Calculated properties

LaY2Cu2Al7 [C2/m] by SG4 => density of states N(E) averaged over approximately EF ± 0.4 eV 0.410 states/eV per atom